Calculated properties

- amorphous SiO2 with 4.1 OH per nm², reaction O-H* + SiMe2Cl2 → O-SiMe2Cl* + HCl (SiMe2Cl2 = dichlorodimethylsilane), 1.45 nm² cell: rev-vdW-DF2//r2SCAN+rVV10 (remark: r2SCAN+rVV10 missed its lab check on barriers; one patch of a glass that a learned potential made; the adsorbed and transition states count from slightly different forms of the surface; the reference surface relaxed to a lower form; the slab has a lower form) activation barrier from the adsorbed state 1.04 eV
- one W atom on free-standing monolayer h-BN with a single B vacancy, at 6% biaxial tension: r2SCAN+rVV10 (remark: not checked against measurements; assumes that the spin changes freely; leaving the opening costs more) ΔE‡ for passage through the sheet, relative to the landing site 0.34 eV
- amorphous SiBCN containing 8 atomic percent hydrogen (modeled as Si₂₈B₂₄N₅₄C₈H₁₀), reaction Si-C + HBr → Si-Br + H-C of one molecule with one Si-C bond, at the bond with the lowest-energy activated complex found: PBE0-D3(BJ) on r2SCAN+rVV10 geometries (remark: barely checked against measurements; the glass is a bond-switching model; this glass's gap and easiest reactions may be those of defects; probably about 0.2 eV too low, to judge by coupled cluster on molecules; the molecule may have easier ways to react) E_a (from the molecule's lowest state next to the bond) 1.55 eV
- bare (111)B face of GaAs reconstructed with 2×2 periodicity, reaction Ga(CH3)3(g) → Ga(CH3)2* + CH3* (dissociative adsorption) at two atoms of one trimer (bare As and bare As), lateral cell area of 1.66 nm²: transition-state theory on ωB97M-V//r2SCAN+rVV10 (remark: r2SCAN+rVV10 missed its lab check on barriers) log10 of the rate in s⁻¹ per unoccupied site for gas-phase reactant at 1 Torr crossing the barrier at 400 °C -7.9, log10 of the rate in s⁻¹ per unoccupied site for gas-phase reactant at 1 Torr crossing the barrier at 550 °C -6.4, log10 of the rate in s⁻¹ per unoccupied site for gas-phase reactant at 1 Torr crossing the barrier at 700 °C -5.2, log10 of the surface reaction rate constant in s⁻¹, starting from the adsorbed state, at 400 °C 0.5, log10 of the surface reaction rate constant in s⁻¹, starting from the adsorbed state, at 550 °C 2.7, log10 of the surface reaction rate constant in s⁻¹, starting from the adsorbed state, at 700 °C 4.2
- gas-phase reaction Te(NiPr2)2 → Te(NiPr2) + NiPr2: a collision-limit estimate on r2SCAN-D4//PBE0-D3(BJ) (remark: not checked against measurements) log₁₀ of the upper-bound high-pressure-limit rate coefficient in s⁻¹ at 200 °C 6.0, log₁₀ of the upper-bound high-pressure-limit rate coefficient in s⁻¹ at 300 °C 8.6, log₁₀ of the upper-bound high-pressure-limit rate coefficient in s⁻¹ at 400 °C 10.4
- Cu in place of one Mo atom 2.3 Å below the Mo/Si-terminated tetragonal MoSi2(110) surface: rev-vdW-DF2 (remark: this method missed its lab check on pure metals) substitutional formation energy E_form (Cu supplied by solid copper, Mo removed to solid molybdenum) 2.91 eV, segregation energy relative to the equivalent site 4.6 Å below the surface (negative if this site is favored) -0.19 eV
- amorphous phase of InGaZnO₄, reaction In-O + H2O → In-OH + H-O of one molecule with one In-O bond, at one 2.12 Å bond picked for a low transition state, with the attacked In bonded to 6 O, and the leaving O to 1 Zn and 2 In at angles of 116° and 138° to the bond, in the product: r2SCAN+rVV10 (remark: a learned potential made the glass; other bonds change too; the attacked bond doesn't fully break) Bader effective charge of the In being attacked 1.97 e, partial charge (Bader) on the leaving O -1.30 e, atoms-in-molecules (AIM) net charge of the molecule's oxygen -1.28 e, net atomic charge of the transferred H from Bader analysis 0.63 e
- adsorbed Ir 2-mer on O-modified Mo(110) (2×1 adlayer, θ = 1/2, threefold-coordinated sites), energetically lowest form found, including reactive binding to the surface: PBEsol (remark: the same calculation in r2SCAN+rVV10 missed its lab check; it reacts with the surface, and a lower structure may well be missing) E_b/n relative to isolated adatoms (positive = attractive) 0.65 eV, formation energy per atom with respect to bulk metal 1.10 eV, E_b/n relative to isolated gas-phase atoms (positive = bound) 7.28 eV
- amorphous Al₂O₃ surface with an OH density of 7.2 nm⁻², reaction O-H* + MoOF4 → O-MoOF3* + HF at a full inhibitor layer of acetylacetone (enol) (bound by Hacac + OH* → C5H7O2* + H2O; 3.6 per nm²), less one molecule per cell,, slab cell with a surface area of 1.11 nm²: HSE06-D3(BJ)//r2SCAN+rVV10 (remark: not checked against measurements; one patch of a glass that a learned potential made; the slab has a lower form; the top may be a constrained point on the way into the layer) ΔE‡ relative to the separated reactants -0.46 eV, increase in TS energy caused by the inhibitor, relative to the uninhibited surface, each at its best site 0.86 eV
- triclinic Hf-Ni compound Hf₃Ni₇ (space group P1̄), r2SCAN-optimized geometry with lattice parameters a < b < c: r2SCAN+SOC average carrier speed at the Fermi level 2.02 ×10⁵ m/s
- HfO₂ on (001) Si with a nitrided SiO₂ IL, mean line of the regular O atoms inside the amorphous SiO2 on the channel's upper face in a stack: PBEsol on HSE06 geometries (remark: one small model of the interface) spread (standard deviation) of initial-state 1s core-level shifts among oxygen atoms 0.22 eV
- HCl/wz-ZnO(101̄0) adsorption system (0.7 molecules nm⁻², initially bare surface), reaction HCl(g) → HCl(surface, split or whole), A = 1.34 nm² per surface cell: (RPA+rSE)@PBEsol//r2SCAN+rVV10 (remark: not checked against measurements) mean reaction energy between zero coverage and this coverage -2.01 eV
- a-SiN:H with 20 at.% H (Si₄₄N₆₂H₂₆ model), reaction Si-H + CH3OH → Si-OCH3 + H2 of one molecule with one Si-H bond, single representative bond, r = 1.47 Å, attacked Si: r(Si-H) = 1.47 Å, r(Si-N) = 1.69/1.70/1.71 Å, leaving H: bound to 1 Si: r2SCAN on r2SCAN+rVV10 geometries (remark: the same calculation in r2SCAN+rVV10 missed its lab check on reaction energies; the glass is a bond-switching model) energy change on reaction (starting from the free gas and the empty glass, by-product lost to the gas phase, negative if energetically favoured) -0.17 eV
- gas-phase dissociative ionization e⁻ + GaMe2(NHMe) → GaMe2⁺ + NHMe + 2 e⁻: r2SCAN-D4//ωB97X-D3(BJ) (remark: not checked against measurements) thermodynamic threshold (T = 0 K) 9.45 eV
- clean Si(111)-2×2 with adatoms, band of the Si-H stretch of SiH bonded to four Si (one mode per cell) at the reacting site after the step Si2H6(g) → Si2H5* + H* (at an adatom and the nearest rest atom (bare Si and bare Si)), A_cell = 1.5 nm²: r2SCAN+rVV10 (remark: the product may have lower forms) ⟨d⟩ of the stretching bonds 1.497 Å, bond-projected interatomic force constant in Cartesian coordinates 15.9 eV/Å²
- an O vacancy in a stack of amorphous SiO2 between TaN(001) electrodes with 4.0 more O per nm², 2.2 Å from the electrode's outer plane at interface 1, at a site bonded to 1 Si + 1 Ta, 8.0×10¹³ per cm²: HSE06 (remark: one site in one model; in the electrode's N vacancy, the O ends in a void beside the site; not checked against measurements) scavenging energy for moving this site's O to an interstitial site inside the electrode (negative = favourable) 5.33 eV, reaction energy for O scavenging from this site by an existing N vacancy in the electrode (negative = exothermic) 5.01 eV
- reaction NH* → H* + N* on Si-terminated ZrSi2(021) (axes c < a < b): RPBE//rev-vdW-DF2 E_a from the adsorbed reactant 1.43 eV
- gas-phase dissociative ionization e⁻ + BH2(NMe2) → BH(NMe2) + H⁺ + 2 e⁻: CCSD(T)//ωB97X-D3(BJ) (remark: not checked against measurements) thermodynamic threshold (T = 0 K) 18.13 eV
- gas-phase DI channel e⁻ + WClBr₃ → 2e⁻ + WBr₃⁺ + Cl: PBE0-D3(BJ)//ωB97X-D3(BJ) (remark: not checked against measurements; a ground state's spin is unsure) thermodynamic threshold (T = 0 K) 11.86 eV
- monoclinic zirconium dioxide (space group P2₁/c), C dopant on an O site paired with a N dopant on an O site, charge +1, on the O site with 3 Zr at 2.05 to 2.16 Å, atom: Zr with 5 O at 2.11 to 2.18 Å, 1 N at 2.15 Å and 1 C at 2.34 Å, 2.2 Å from the defect: r2SCAN ΔSCF (remark: such values missed their lab check, which had only other elements) initial-state contribution to the Zr 3d core-level shift relative to the perfect crystal -0.24 eV
- free-standing Hf₀.₅Zr₀.₅O₂ slab (parent phase: polar orthorhombic Pca21, orientation: (101), cation layers: 8), c as the polar axis, Hf layers alternating with Zr layers, each surface carrying 5 adsorbed H₂O per 37 Å²: r2SCAN+rVV10 (remark: not checked against measurements) mean bond length in cation plane 1 from the P+ surface 2.123 Å, mean bond length in cation plane 2 from the P+ surface 2.124 Å, mean bond length in cation plane 3 from the P+ surface 2.132 Å, mean bond length in cation plane 4 from the P+ surface 2.124 Å, mean bond length in cation plane 5 from the P+ surface 2.129 Å, mean bond length in cation plane 6 from the P+ surface 2.127 Å
- the gas-phase dissociative ionization e⁻ + NiH(acac) → NiH⁺ + acac + 2 e⁻, acac: acetylacetonato: PBE0-D3(BJ)//ωB97X-D3(BJ) (remark: not checked against measurements) thermodynamic threshold (T = 0 K) 12.05 eV
- CH₂N₅⁻ binding to [Cu(CH₂N₅)(H₂O)₅]⁺ in water to give [Cu(CH₂N₅)₂(H₂O)₃] with release of 2 H₂O, ligand, in any protonation state: 5-aminotetrazolate: ωB97M-V/SMD//B3LYP-D4 with 12 explicit outer waters (remark: this method missed its lab check; the method's mean absolute error on like measurements is 1.8 log units; a structure keeps a stray imaginary mode) log10 of the stability constant at 25 °C 3.3, standard reaction free energy ΔG° at 25 °C -19.1 kJ mol⁻¹
- vapor-phase elimination of atomic Cl from MoHCl₂ to give MoHCl: PBE0-D3(BJ)//ωB97X-D3(BJ) (remark: not checked against measurements) BDE at 0 K 3.92 eV
- SiCO glass without hydrogen (carbon content 9 at.%, represented by Si₄₂C₁₀O₆₄), one N2 molecule, min.-energy site, 1 cell, d(center–nearest atom) = 3.22 Å in pristine glass, min. contact d(N···O) = 3.04 Å: rev-vdW-DF2 on r2SCAN+rVV10 geometries (remark: not checked against measurements; the glass is a bond-switching model; for the intact gas, which may also react with the glass) ΔE_sol (free gas → dissolved state, negative if exothermic) -0.29 eV
- zinc-blende GaSb (space group F-43m), Mg on Ga's site, charge -1, no free-carrier scattering, 1e20 defects/cm³: PBEsol (partly with r2SCAN force constants) + T-matrix and Boltzmann transport (remark: the same calculation in r2SCAN missed its lab check on dopants that give free carriers; the defect's scattering is probably a little low; the host's gap nearly or wholly closes in this functional) suppression of the phonon thermal conductivity at room temperature 43 %, thermal resistivity increment ΔW (300 K) 25 m K/kW
- an isolated pair of neutral Li and Tc atoms, lowest electronic state found, positive if the Tc end is positive: scalar-relativistic r2SCAN electric dipole moment at an internuclear distance of 0.8 Å 2.81 D, electric dipole moment at an internuclear distance of 0.9 Å 2.63 D, electric dipole moment at an internuclear distance of 1 Å 2.36 D, electric dipole moment at an internuclear distance of 1.1 Å 2.04 D, electric dipole moment at an internuclear distance of 1.2 Å 1.67 D, electric dipole moment at an internuclear distance of 1.3 Å 1.14 D
- polar Pca2₁ phase of Hf₀.₅Zr₀.₅O₂ with 6.25 cat.% Ga and compensating vacancies on 1.56% of O sites, (001) film with ε_xx = ε_yy = -2% in the film plane, one quasirandom Hf₁₅Zr₁₅Ga₂O₆₃ supercell, monodomain, index 1 for the long axis, index 3 for the polarization direction relative to fluorite: r2SCAN (remark: not checked against measurements) elastic constant C44 78 GPa, elastic constant C55 78 GPa, elastic constant C66 123 GPa
- bare ZrN(100) surface, etch step *NH + HCl(g) → Cl (on 1 Zr) + *NH-H (HCl splitting its H-Cl bond; once the site has reacted with 1 HCl), A = 1.36 nm² per surface cell: rev-vdW-DF2//r2SCAN+rVV10 (remark: not checked against measurements; a barrierless path may exist) activation energy from the adsorbed state 0.41 eV, saddle-point energy relative to the separated reactants -0.22 eV, activation energy of the reverse reaction 1.67 eV
- the transition state of the gas-phase protolysis Ga(C2H5)3 + HCl → Ga(C2H5)2Cl + C2H6, singlet path: ωB97X-D3(BJ) breaking Ga–C bond length 2.10 Å, Mayer bond index of the breaking Ga···C bond 0.73, breaking H–Cl bond length 1.46 Å, Mayer bond index of the breaking H···Cl bond 0.61, length of the developing gallium–chlorine bond 2.60 Å, Mayer bond order (MBO) of the Ga–Cl bond being formed 0.34
- r-TiO₂ (rutile phase), (100) film at +0.5% biaxial strain, space group Pnnm, the ideal rutile cell's axes: r2SCAN+rVV10 (remark: this method missed its lab check; r2SCAN+rVV10 missed a lab check of how strain shifts anatase's soft mode; undoped rutile TiO2 comes out much too soft) soft phonon frequency for polarization along a 105 cm⁻¹, b-axis soft-mode frequency 94 cm⁻¹, frequency of the c-polarised soft phonon 85 cm⁻¹, soft-mode fraction of the ionic dielectric tensor component ε_ion,aa 0.99, fractional soft-mode contribution to ε_ion along b 0.99, c-axis soft-mode contribution normalized to the c-axis ionic dielectric constant 1
- HfCl₂* → HfCl* + Cl* on Si-terminated HfSi(210) (b < c < a): harmonic transition-state theory on RPBE//rev-vdW-DF2 log10 k_f(200 °C) in s⁻¹ 0.3, log10 k_f(300 °C) in s⁻¹ 2.6, log10 k_f(400 °C) in s⁻¹ 4.2, log₁₀(k_−1/s⁻¹), reverse step, per site with θ = 1 for each reacting adsorbate, T = 300 °C 10.8